Calculated properties

F2 Na1 Tl1 [No. 166] by HSE06@PBE → computed smallest direct gap 3.720 eV
Hf1 S3 Te1 Zr1 [No. 156], neutral point defect v_Zr, 24-atom host supercell, chemical potentials taken from the elemental phases by r2SCAN+rVV10 (remark: doubtful: it includes the strain energy of another functional's geometry) → formation energy 5.11 eV
AlB2-type VB2 [P6/mmm], neutral V vacancy, 24-atom cell by SCAN → density of states within about 0.4 eV of the Fermi level 0.307 states/eV per atom
α-stannous oxide, freestanding sheet, N = 4 layers by optB88-vdW → cleavage energy 0.39 J/m²
GaSe (gallium(II) selenide), freestanding sheet by SCAN → electron affinity 3.90 eV
Sn2 Zr1 [No. 70], (010) facet, film thickness 9.7 Å by GGA-PBE → computed band gap 0.00 eV
2H-silicon carbide [No. 186], ε_biaxial = +1.5%, strain plane (0001) by revTPSS → computed widest gap near the Fermi level 2.271 eV, computed gap between filled and empty levels 2.271 eV [expt.: unstrained SiC (2H, P63mc): band gap 3.3 eV (indirect)]
CaCoNiP2 [I-4m2], (100) surface, 7.7 Å film by PET-OMat-S (machine-learned potential) → surface energy 1.07 J/m²
Al1 Ga4 In1 O12 Sc2 [No. 1] by GGA-PBE → mean electron effective mass 0.32 electron masses
MnP-type PdGe [Pnma], (010) surface, 7.0 Å film by GGA-PBEsol → surface energy 1.35 J/m²
2H-molybdenum diselenide, neutral point defect v_Se, supercell of 24 atoms by r2SCAN+D3(BJ) → computed widest gap near the Fermi level 0.278 eV, computed gap between filled and empty levels 0.278 eV [expt.: undoped MoSe2 (2H, P63/mmc): band gap 1.1 eV (indirect)]
Ti2RuAl [P4/mmm], (110) surface, 6.6 Å film by GGA-PBEsol → work function 4.58 eV
rhombohedral perovskite cesium germanium tribromide, (11-20) facet, film thickness 16.0 Å by revPBE (remark: doubtful: it includes the strain energy of another functional's geometry) → surface energy 0.00 J/m²
C5 Hf2 Nb1 Ta2 [No. 8], neutral point defect v_C (next to 3 Hf and 3 Nb), supercell of 30 atoms by r²SCAN → mean outward shift of the defect site's first shell of neighbours 0.122 Å, largest shift of a host atom 0.159 Å
Ge1 Si4 Sn1 [No. 2] by GGA-PBE → hole mass (harmonic mean over directions) 0.165 m_e
MnFe2Co2 [Immm] by PET-OMat-S (machine-learned potential) → volume 11.2 Å³ per atom
Ba2 O6 Ti1 Zr1 [No. 123] by GGA-PBEsol → lattice constant a 5.764 Å, lattice constant c 4.112 Å, density 6.196 g/cm³, mean distance to the nearest neighbour 2.180 Å, mean distance from Ba to its 12 nearest neighbours 2.891 Å
Al1 Ir2 Si2 [No. 164] by GGA-PBE → density of states within about 0.2 eV of the Fermi level 0.207 states/eV per atom
C1 Ge1 Si1 Sn1 [No. 156], (11-20) facet, film thickness 5.6 Å by PBE+D3 → work function 4.81 eV
F6 Li2 Nb1 V1 [No. 146] by r²SCAN (remark: doubtful: it includes the strain energy of another functional's geometry) → energy of mixing from LiVF3 and LiNbF3 in the R3c structure 266.3 meV/atom
rock-salt SnTe [Fm-3m], Se substituting for Te, 1 in 16 by PET-MAD-S 1.6 (machine-learned potential) → substitution energy -0.21 eV
Al1 N6 Sc5 [No. 12], (100) facet, film thickness 4.7 Å by GGA-PBE → work function 3.20 eV
ordered W0.5Mo0.5Si2 [No. 59], (010) facet, film thickness 11.8 Å by GGA-PBE → computed band gap 0.00 eV
Al4 Cu1 Zn1 [No. 97] by GGA-PBEsol → volume 15.1 Å³ per atom